First-principles data

crystal  symmetry  system  functional  remark  result
La2 Mg1 O6 Pd1  P2₁/c, #14  -  HSE06  -  calculated E_g^dir 3.52 eV; calculated band gap with SOC 3.48 eV; crystal density 6.84 g cm⁻³; energy above the convex hull of competing phases -32 meV atom⁻¹
Ge1 N2 Ti4  Cmcm, #63  (130) slab  r2SCAN  on (130), next to Ti  r2SCAN E_act for H₂_ads dissociation 0.02 eV; r2SCAN TS energy for H₂ dissociation relative to the gas-phase molecule and clean surface -0.47 eV